When scheelite-type yttrium orthovanadate is calculated with DFT (PBE), the highest Γ-point phonon frequency of the simulation cell is 809.1 1/cm. When Pb1 Se2 Sn3 Te2 [I4/mmm, No. 139] is calculated with DFT-LDA, the highest Γ-point phonon frequency of the simulation cell is 116.2 1/cm. We ran DFT (PBEsol) on Ge1 Hf2 O8 Ti1 [P2, No. 3] and found that its highest Γ-point phonon frequency of the simulation cell is 820.1 1/cm and its mixing energy relative to HfTiO4 and HfGeO4 in the P2/c structure is -4.223 meV/atom. When In2Al2As3Sb [Amm2] is calculated with r2SCAN meta-GGA, the highest Γ-point phonon frequency of the simulation cell is 344.1 1/cm. When ordered Mg0.5Zn0.5O [P4/mmm, No. 123] is calculated with vdW-DF-cx, the highest Γ-point phonon frequency of the simulation cell is 493.2 1/cm and the mixing energy relative to MgO and ZnO in the Fm-3m structure is -12.20 meV/atom. When ordered Mg0.5Zn0.5In2S4 [F-43m, No. 216] is calculated with DFT (PBE), the highest Γ-point phonon frequency of the simulation cell is 343.0 1/cm, the mixing energy relative to MgIn2S4 and ZnIn2S4 in the Fd-3m structure is 1.441 meV/atom, the polycrystalline shear modulus in the Voigt-Reuss-Hill approximation is 25.68 GPa, the E_VRH is 68.18 GPa, the Poisson's ratio (Voigt–Reuss–Hill average) is 0.327 and the longitudinal sound speed in the polycrystalline material is 4.866 km/s. We ran DFT (PBEsol) on potassium fluoride (KF) [Fm-3m, No. 225] and found that its highest Γ-point phonon frequency of the simulation cell is 200.6 1/cm. When ordered BeI1.5Br0.5 [Cm, No. 8] is calculated with r²SCAN+D3(BJ), the highest Γ-point phonon frequency of the simulation cell is 528.8 1/cm and the mixing energy relative to BeBr2 and BeI2 in the Ibam structure is 6.031 meV/atom. When ScAl3N4 [Pm-3m] is calculated with r2SCAN meta-GGA, the highest Γ-point phonon frequency of the simulation cell is 733.1 1/cm and the mixing energy relative to ScN and AlN in the Fm-3m structure is 192.8 meV/atom. We ran DFT (PBEsol) on ordered Al0.75In0.25N [Pmmm, No. 47] and found that its highest Γ-point phonon frequency of the simulation cell is 725.9 1/cm. We ran PBE+D3(BJ) on sulfur (S) [P3121, No. 152] and found that its highest Γ-point phonon frequency of the simulation cell is 464.3 1/cm. We ran DFT (PBEsol) on zinc-blende gallium nitride and found that its highest Γ-point phonon frequency of the simulation cell is 668.2 1/cm. When O8 Sn3 Zr1 [I-42m, No. 121] is calculated with r2SCAN meta-GGA, the highest Γ-point phonon frequency of the simulation cell is 737.2 1/cm. We ran MACE-MPA-0 (machine-learned potential) on ScLa2FeO6 [R-3] (remark: not the ground state) and found that its highest Γ-point phonon frequency of the simulation cell is 595.5 1/cm. We ran r²SCAN+rVV10 on ordered Sb2Se1.5TeS0.5 [Pm, No. 6] and found that its highest Γ-point phonon frequency of the simulation cell is 246.8 1/cm and its mixing energy relative to Sb4Se3Te3 and Sb4Se3S3 in the P2/m structure is 16.55 meV/atom. We ran MACE-MPA-0 (machine-learned potential) on Hf1 O1 S5 Sr2 Zr1 [Cm, No. 8] and found that its highest Γ-point phonon frequency of the simulation cell is 539.5 1/cm.